DFT results

copper(I) sulfate (Cu₂SO₄) (#70), temperature: 600, bands: hse06, carriers: holes, doping: 19 by phonons at Γ and the response to a field (r2SCAN+U) -> zero-frequency dielectric constant ε(0) given to AMSET 8.5, effective POP energy 31 meV